Computed values

| crystal | symmetry | system | functional | surface energy [J/m²] |
|---|---|---|---|---|
| MnCu | P4/mmm, tetragonal | (110) surface plane | r2SCAN meta-GGA | 1.52 |
| MoIr₇ | Fm-3m, cubic | (110) surface plane | r2SCAN meta-GGA | 3.14 |
| Co2RuAl | Fm-3m | (110) surface | r2SCAN meta-GGA | 2.39 |
| LaPtGe | I4₁md, tetragonal | (105) surface plane | r2SCAN meta-GGA | 1.19 |